First-principles data

crystal & symmetry & method & result \\
\hline
Au2SnBi & Pmmn & r2SCAN+rVV10 & intraband plasma frequency 6.50 eV; RMS Fermi velocity 10.3 ×10⁵ m/s; resistivity–mean free path product (ρλ) 12.6 ×10⁻¹⁶ Ω m²; ω$_{p}$,min 6.29 eV; Drude plasma energy (maximum over directions) 6.81 eV; product of resistivity and electron mean free path along the most favourable axis 11.5 ×10⁻¹⁶ Ω m² \\
Pd$_{5}$Ag$_{6}$ & #12 & DFT (r2SCAN) & intraband plasma frequency 4.89 eV; RMS Fermi velocity 6.66 ×10⁵ m/s; resistivity–mean free path product (ρλ) 15.1 ×10⁻¹⁶ Ω m²; ω$_{p}$,min 4.43 eV; Drude plasma energy (maximum over directions) 5.25 eV; product of resistivity and electron mean free path along the most favourable axis 13.5 ×10⁻¹⁶ Ω m² \\
Ca$_{2}$FeNi$_{3}$As$_{4}$ & #115 & DFT (r2SCAN) & intraband plasma frequency 2.66 eV; RMS Fermi velocity 3.02 ×10⁵ m/s; resistivity–mean free path product (ρλ) 24.5 ×10⁻¹⁶ Ω m²; ω$_{p}$,min 1.40 eV; Drude plasma energy (maximum over directions) 3.11 eV; product of resistivity and electron mean free path along the most favourable axis 19.8 ×10⁻¹⁶ Ω m² \\
La$_{3}$Ag$_{5}$Al$_{6}$ & #59 & DFT (r2SCAN) & intraband plasma frequency 2.67 eV; RMS Fermi velocity 3.48 ×10⁵ m/s; resistivity–mean free path product (ρλ) 26.5 ×10⁻¹⁶ Ω m²; ω$_{p}$,min 1.75 eV; Drude plasma energy (maximum over directions) 3.34 eV; product of resistivity and electron mean free path along the most favourable axis 17.3 ×10⁻¹⁶ Ω m² \\
NbCoRhGa & F-43m & DFT (r2SCAN) & intraband plasma frequency 0.96 eV; RMS Fermi velocity 1.99 ×10⁵ m/s; resistivity–mean free path product (ρλ) 108 ×10⁻¹⁶ Ω m²; current spin polarisation P 100 % \\
Y$_{4}$InAl$_{3}$ & #123 & DFT (r2SCAN) & intraband plasma frequency 3.20 eV; RMS Fermi velocity 5.18 ×10⁵ m/s; resistivity–mean free path product (ρλ) 28.3 ×10⁻¹⁶ Ω m²; ω$_{p}$,min 2.35 eV; Drude plasma energy (maximum over directions) 3.55 eV; product of resistivity and electron mean free path along the most favourable axis 23.0 ×10⁻¹⁶ Ω m² \\
Sr$_{2}$SnN$_{2}$ & #64 & DFT (r2SCAN) & intraband plasma frequency 0.97 eV; RMS Fermi velocity 3.83 ×10⁵ m/s; resistivity–mean free path product (ρλ) 224 ×10⁻¹⁶ Ω m²; ω$_{p}$,min 0.27 eV; Drude plasma energy (maximum over directions) 1.52 eV; product of resistivity and electron mean free path along the most favourable axis 97.0 ×10⁻¹⁶ Ω m² \\
Y$_{5}$Sc$_{3}$Se$_{8}$ & #166 & DFT (r2SCAN) & intraband plasma frequency 5.41 eV; RMS Fermi velocity 6.80 ×10⁵ m/s; resistivity–mean free path product (ρλ) 12.1 ×10⁻¹⁶ Ω m²; ω$_{p}$,min 5.40 eV; Drude plasma energy (maximum over directions) 5.42 eV; product of resistivity and electron mean free path along the most favourable axis 12.1 ×10⁻¹⁶ Ω m² \\
FeNb$_{3}$S$_{6}$ & #182 & DFT (r2SCAN) & intraband plasma frequency 1.47 eV; RMS Fermi velocity 1.71 ×10⁵ m/s; resistivity–mean free path product (ρλ) 42.9 ×10⁻¹⁶ Ω m²; ω$_{p}$,min 0.81 eV; Drude plasma energy (maximum over directions) 1.71 eV; product of resistivity and electron mean free path along the most favourable axis 31.8 ×10⁻¹⁶ Ω m² \\
Hf$_{2}$TiPd$_{4}$As$_{4}$ & #6 & DFT (r2SCAN) & intraband plasma frequency 0.96 eV; RMS Fermi velocity 2.28 ×10⁵ m/s; resistivity–mean free path product (ρλ) 135 ×10⁻¹⁶ Ω m²; ω$_{p}$,min 0.73 eV; Drude plasma energy (maximum over directions) 1.07 eV; product of resistivity and electron mean free path along the most favourable axis 95.5 ×10⁻¹⁶ Ω m² \\
Ca$_{12}$Cu$_{6}$In & #204 & DFT (r2SCAN) & intraband plasma frequency 2.34 eV; RMS Fermi velocity 2.88 ×10⁵ m/s; resistivity–mean free path product (ρλ) 27.9 ×10⁻¹⁶ Ω m² \\
BaCeCuS4 & P21/m & DFT (r2SCAN) & intraband plasma frequency 2.07 eV; RMS Fermi velocity 4.59 ×10⁵ m/s; resistivity–mean free path product (ρλ) 54.0 ×10⁻¹⁶ Ω m²; ω$_{p}$,min 0.07 eV; Drude plasma energy (maximum over directions) 3.58 eV; product of resistivity and electron mean free path along the most favourable axis 18.1 ×10⁻¹⁶ Ω m² \\
Pa$_{2}$NiBi$_{4}$ & #115 & r2SCAN+rVV10 & intraband plasma frequency 2.50 eV; RMS Fermi velocity 2.44 ×10⁵ m/s; resistivity–mean free path product (ρλ) 27.6 ×10⁻¹⁶ Ω m²; ω$_{p}$,min 0.91 eV; Drude plasma energy (maximum over directions) 2.99 eV; product of resistivity and electron mean free path along the most favourable axis 19.9 ×10⁻¹⁶ Ω m² \\
Ti3Ta2Co2 & C2/m & DFT (r2SCAN) & intraband plasma frequency 2.71 eV; RMS Fermi velocity 2.70 ×10⁵ m/s; resistivity–mean free path product (ρλ) 19.6 ×10⁻¹⁶ Ω m²; ω$_{p}$,min 2.08 eV; Drude plasma energy (maximum over directions) 3.19 eV; product of resistivity and electron mean free path along the most favourable axis 14.9 ×10⁻¹⁶ Ω m² \\
VFe4Al3 & P4/mmm & DFT (r2SCAN) & intraband plasma frequency 2.76 eV; RMS Fermi velocity 2.88 ×10⁵ m/s; resistivity–mean free path product (ρλ) 19.7 ×10⁻¹⁶ Ω m²; ω$_{p}$,min 1.52 eV; Drude plasma energy (maximum over directions) 3.21 eV; product of resistivity and electron mean free path along the most favourable axis 14.7 ×10⁻¹⁶ Ω m² \\
TiTa4W5 & P4/mmm & DFT (r2SCAN) & intraband plasma frequency 6.90 eV; RMS Fermi velocity 5.62 ×10⁵ m/s; resistivity–mean free path product (ρλ) 6.39 ×10⁻¹⁶ Ω m²; ω$_{p}$,min 5.93 eV; Drude plasma energy (maximum over directions) 7.34 eV; product of resistivity and electron mean free path along the most favourable axis 5.56 ×10⁻¹⁶ Ω m² \\
YRu$_{2}$Al$_{10}$ & #63 & DFT (r2SCAN) & intraband plasma frequency 2.16 eV; RMS Fermi velocity 3.43 ×10⁵ m/s; resistivity–mean free path product (ρλ) 39.8 ×10⁻¹⁶ Ω m²; ω$_{p}$,min 2.00 eV; Drude plasma energy (maximum over directions) 2.25 eV; product of resistivity and electron mean free path along the most favourable axis 36.9 ×10⁻¹⁶ Ω m² \\
MgMnRhCu & #119 & DFT (r2SCAN) & intraband plasma frequency 3.43 eV; RMS Fermi velocity 5.00 ×10⁵ m/s; resistivity–mean free path product (ρλ) 21.9 ×10⁻¹⁶ Ω m²; ω$_{p}$,min 3.25 eV; Drude plasma energy (maximum over directions) 3.52 eV; product of resistivity and electron mean free path along the most favourable axis 21.1 ×10⁻¹⁶ Ω m² \\
Zr$_{3}$Ir$_{2}$PtAl$_{3}$ & #189 & DFT (r2SCAN) & intraband plasma frequency 3.83 eV; RMS Fermi velocity 4.86 ×10⁵ m/s; resistivity–mean free path product (ρλ) 17.7 ×10⁻¹⁶ Ω m²; ω$_{p}$,min 2.06 eV; Drude plasma energy (maximum over directions) 5.96 eV; product of resistivity and electron mean free path along the most favourable axis 7.75 ×10⁻¹⁶ Ω m² \\
ZrAuZn & #189 & DFT (r2SCAN) & intraband plasma frequency 2.75 eV; RMS Fermi velocity 3.99 ×10⁵ m/s; resistivity–mean free path product (ρλ) 26.7 ×10⁻¹⁶ Ω m²; ω$_{p}$,min 0.84 eV; Drude plasma energy (maximum over directions) 4.61 eV; product of resistivity and electron mean free path along the most favourable axis 9.77 ×10⁻¹⁶ Ω m² \\
Pu$_{5}$Pt$_{3}$ & #193 & DFT (r2SCAN) & intraband plasma frequency 0.94 eV; RMS Fermi velocity 1.07 ×10⁵ m/s; resistivity–mean free path product (ρλ) 68.7 ×10⁻¹⁶ Ω m²; ω$_{p}$,min 0.72 eV; Drude plasma energy (maximum over directions) 1.27 eV; product of resistivity and electron mean free path along the most favourable axis 39.4 ×10⁻¹⁶ Ω m² \\
Ni$_{8}$Al$_{2}$As & #71 & DFT (r2SCAN) & intraband plasma frequency 3.71 eV; RMS Fermi velocity 3.21 ×10⁵ m/s; resistivity–mean free path product (ρλ) 12.9 ×10⁻¹⁶ Ω m²; ω$_{p}$,min 2.97 eV; Drude plasma energy (maximum over directions) 4.18 eV; product of resistivity and electron mean free path along the most favourable axis 9.85 ×10⁻¹⁶ Ω m² \\
Zr$_{3}$Fe$_{8}$Al & #160 & DFT (r2SCAN) & intraband plasma frequency 2.64 eV; RMS Fermi velocity 2.85 ×10⁵ m/s; resistivity–mean free path product (ρλ) 22.2 ×10⁻¹⁶ Ω m²; ω$_{p}$,min 2.44 eV; Drude plasma energy (maximum over directions) 2.73 eV; product of resistivity and electron mean free path along the most favourable axis 20.7 ×10⁻¹⁶ Ω m² \\
Ca$_{4}$Y$_{3}$ScSe$_{8}$ & #166 & DFT (r2SCAN) & intraband plasma frequency 3.95 eV; RMS Fermi velocity 6.05 ×10⁵ m/s; resistivity–mean free path product (ρλ) 20.0 ×10⁻¹⁶ Ω m²; ω$_{p}$,min 3.16 eV; Drude plasma energy (maximum over directions) 4.29 eV; product of resistivity and electron mean free path along the most favourable axis 17.3 ×10⁻¹⁶ Ω m² \\
Sc$_{4}$V$_{2}$Al$_{3}$C$_{3}$ & #15 & DFT (r2SCAN) & intraband plasma frequency 2.61 eV; RMS Fermi velocity 2.75 ×10⁵ m/s; resistivity–mean free path product (ρλ) 21.2 ×10⁻¹⁶ Ω m²; ω$_{p}$,min 1.46 eV; Drude plasma energy (maximum over directions) 3.13 eV; product of resistivity and electron mean free path along the most favourable axis 15.0 ×10⁻¹⁶ Ω m² \\
Mg$_{3}$Cu$_{4}$Ga$_{2}$ & #12 & DFT (r2SCAN) & intraband plasma frequency 6.07 eV; RMS Fermi velocity 9.67 ×10⁵ m/s; resistivity–mean free path product (ρλ) 13.5 ×10⁻¹⁶ Ω m²; ω$_{p}$,min 4.89 eV; Drude plasma energy (maximum over directions) 6.90 eV; product of resistivity and electron mean free path along the most favourable axis 11.1 ×10⁻¹⁶ Ω m² \\
Sc$_{3}$Zr & #187 & DFT (r2SCAN) & intraband plasma frequency 2.92 eV; RMS Fermi velocity 2.98 ×10⁵ m/s; resistivity–mean free path product (ρλ) 17.9 ×10⁻¹⁶ Ω m²; ω$_{p}$,min 2.52 eV; Drude plasma energy (maximum over directions) 3.10 eV; product of resistivity and electron mean free path along the most favourable axis 15.6 ×10⁻¹⁶ Ω m² \\
La$_{3}$Mg$_{4}$Sn$_{4}$ & #71 & DFT (r2SCAN) & intraband plasma frequency 2.48 eV; RMS Fermi velocity 3.97 ×10⁵ m/s; resistivity–mean free path product (ρλ) 34.9 ×10⁻¹⁶ Ω m²; ω$_{p}$,min 1.51 eV; Drude plasma energy (maximum over directions) 2.92 eV; product of resistivity and electron mean free path along the most favourable axis 24.4 ×10⁻¹⁶ Ω m² \\
Mg$_{3}$Ag$_{6}$Ga & #11 & DFT (r2SCAN) & intraband plasma frequency 6.11 eV; RMS Fermi velocity 9.80 ×10⁵ m/s; resistivity–mean free path product (ρλ) 13.7 ×10⁻¹⁶ Ω m²; ω$_{p}$,min 5.35 eV; Drude plasma energy (maximum over directions) 7.06 eV; product of resistivity and electron mean free path along the most favourable axis 10.4 ×10⁻¹⁶ Ω m² \\
NbCrCo & Imma & DFT (r2SCAN) & intraband plasma frequency 3.38 eV; RMS Fermi velocity 2.44 ×10⁵ m/s; resistivity–mean free path product (ρλ) 11.3 ×10⁻¹⁶ Ω m²; ω$_{p}$,min 3.15 eV; Drude plasma energy (maximum over directions) 3.50 eV; product of resistivity and electron mean free path along the most favourable axis 10.6 ×10⁻¹⁶ Ω m² \\
V$_{3}$Mn$_{8}$In & #156 & DFT (r2SCAN) & intraband plasma frequency 1.17 eV; RMS Fermi velocity 0.99 ×10⁵ m/s; resistivity–mean free path product (ρλ) 38.4 ×10⁻¹⁶ Ω m²; ω$_{p}$,min 1.11 eV; Drude plasma energy (maximum over directions) 1.30 eV; product of resistivity and electron mean free path along the most favourable axis 32.0 ×10⁻¹⁶ Ω m² \\
CaYIn$_{2}$ & #123 & DFT (r2SCAN) & intraband plasma frequency 4.68 eV; RMS Fermi velocity 7.19 ×10⁵ m/s; resistivity–mean free path product (ρλ) 17.0 ×10⁻¹⁶ Ω m²; ω$_{p}$,min 4.66 eV; Drude plasma energy (maximum over directions) 4.72 eV; product of resistivity and electron mean free path along the most favourable axis 16.7 ×10⁻¹⁶ Ω m² \\